First-principles data

crystal	symmetry	case	theory	remark	K0 [GPa]
orthorhombic Ba2MgBi2	Cmc21	-	PET-OMat-S (machine-learned potential)	-	25
KInSe2	R-3m	on the lattice of AgInSe2	r2SCAN	-	94
tetragonal Pd3Al	I4/mmm	-	PBEsol	-	190
hexagonal ordered PbSe0.8Te0.2	P63/mmc	-	PET-OMat-S (machine-learned potential)	-	36
Ba3Ag2Sb4	C2/m	-	PET-MAD-S 1.6 (machine-learned potential)	-	39
tetragonal Ga4BP5	I-4m2	-	MACE-MPA-0 (machine-learned potential)	-	86
rhombohedral Cs3K2AgSb2	R-3m	-	MACE-MPA-0 (machine-learned potential)	-	16
hexagonal Au2SnBi	P-6m2	-	PET-OMat-S (machine-learned potential)	-	65
Y2AuZn	Fm-3m	-	BLYP	-	68
orthorhombic RhCo3Ag2	Amm2	-	PET-OMat-S (machine-learned potential)	-	146
cubic CrMn2Pt	Fm-3m	in the unit cell of CrMn2Co	r2SCAN	doubtful	192
trigonal CdB2C8N8	P-3m1	-	r2SCAN+D3(BJ)	-	19
cubic Li2ZnSn	F-43m	-	r2SCAN	-	47
hexagonal TiNb2AlC2	P63/mmc	-	PET-OMAD-S (machine-learned potential)	-	174
monoclinic ZnSb2SeSCl2	Cm	-	PBEsol	-	24
orthorhombic TiAg6Al6	Immm	-	EAM (force field)	-	86